Calculated properties

ordered Hg₀.₈Cd₀.₂Te (I4̄m2) / r2SCAN+rVV10 / net moment 0.00 μB/atom